crystal	symmetry	case	theory	remark	result
tetragonal GdCuHg2Cd12S16	I-42m	-	r²SCANh	-	calculated band gap 1.21 eV
monoclinic Zn2SnO2	P2/m	-	r²SCAN+rVV10	-	volume 15.1 Å³ per atom
triclinic La4Si4O13	P-1	neutral Si vacancy defect (Vac_Si), at the Si-rich extreme	r2SCAN	-	formation energy 1.41 eV
rhombohedral ordered CdSe0.25S0.75	R-3m	-	r2SCAN	-	formation energy -0.71 eV per atom
monoclinic K2ZnZrSe3S	Cm	-	r2SCAN	-	volume 25.8 Å³ per atom
orthorhombic ScRh3Ge2	Imma	-	r2SCAN	-	bulk modulus 147 GPa
Pb6La2HfSn2Te13	P-1	(10-1) surface	r²SCAN+rVV10	-	surface energy 0.39 J/m²
RbNa2LiSc4O8	R-3m	-	HSE06	-	formation energy -2.94 eV per atom
orthorhombic Cs2LiGaAs2	Ibam	-	HSE06	-	calculated band gap 1.74 eV
tetragonal SrLaPSe	P4/mmm	(110) surface	r2SCAN	-	ionization potential 3.75 eV
chalcopyrite MgSiAs2	-	(116) surface	r2SCAN	-	surface energy 0.86 J/m²
monoclinic Y2Se3	C2/m	-	r²SCAN+rVV10	-	formation energy -2.19 eV per atom
rhombohedral BaTh(BO3)2	R-3	-	r2SCAN	-	bulk modulus 86 GPa
cubic Ba2HfTaO6	Fm-3m	-	r2SCAN	-	density 8.58 g/cm³; cohesive energy 6.93 eV/atom; states at Fermi level 0.209 per eV per atom
monoclinic CsInBr3	P21/c	(010) surface, against: TiO2	band alignment (HSE06, as a correction to r²SCAN+rVV10)	about 0.8 eV less on a face of like energy	barrier for holes from rutile TiO2 by HSE06 -2.75 eV; limiting barrier from rutile TiO2 by HSE06 -2.75 eV
trigonal BiSc2ZrS2	P-3m1	(01-12) surface	r2SCAN	-	work function 3.41 eV
hexagonal LiBa3SiTe4I3	P63	Sb dopant on a Te site (Sb_Te)	the study of a defect (r²SCAN, against HSE06's band edges)	-	defect's formation energy in mid-gap, under the growth that favours it 2.05 eV; peak energy of the acceptor's emission 0.97 eV
rhombohedral Hf2ZrNbWC5	R3m	-	r2SCAN	-	shear modulus 190 GPa; Young's modulus 466 GPa
monoclinic CuSn2As3	Cc	(010) surface	r2SCAN	on (010), next to As and Sn	barrier to splitting gaseous H2 in r2SCAN 0.5 eV; energy of H2's fragments side by side in r2SCAN -0.58 eV; transition-state energy for splitting H2 in r2SCAN 0.50 eV
orthorhombic Bi2Mg9O9	Cmme	-	r2SCAN	-	density 5.03 g/cm³; energy above competing phases 101 meV/atom; cohesive energy 4.85 eV/atom; states at Fermi level 0.03 per eV per atom
HfTa2C2	Fddd	-	r2SCAN	-	calculated band gap 0.00 eV
monoclinic Al8Mo11ReN24	C2	-	r2SCAN	-	shear modulus 201 GPa; Young's modulus 487 GPa
monoclinic Be3AlPON4	P21	-	r²SCAN+rVV10	-	volume 8.1 Å³ per atom
monoclinic AcTaO4	P21/c	(110) surface	r2SCAN	-	surface energy 0.58 J/m²